DFT results

At the r2SCAN level, hexagonal Zn₂In₃ [P6₃/mmc, No. 194] shows a lattice constant a of 4.498 Å and a lattice constant c of 12.84 Å.
At the HSE06 level, a Ta dopant on a W site in triclinic K₂WO₃S [P-1, No. 2] (1 in 4) shows a lattice constant a of 13.15 Å, a lattice constant b of 6.215 Å, a lattice constant c of 7.754 Å, a mean distance from the doped site to its 3 nearest neighbours of 1.814 Å and a change in volume per atom of 0.224 %.
According to r2SCAN, a Zr dopant on a Hf site (11-fold site) in trigonal Hf₃NbAl₂ [P-3m1, No. 164] (1 in 18) has a lattice constant a of 4.800 Å, a lattice constant c of 5.738 Å, a mean distance from the doped site to its 11 nearest neighbours of 2.994 Å and a change in volume per atom of 0.159 %.
At the r2SCAN level, V substituting for Cr in Ag2Cr2O7 [C2/m] (1 in 6) shows a lattice constant a of 7.378 Å, a lattice constant b of 9.016 Å, a lattice constant c of 4.891 Å, a mean distance from the doped site to its 4 nearest neighbours of 1.719 Å and a change in volume per atom of -0.333 %.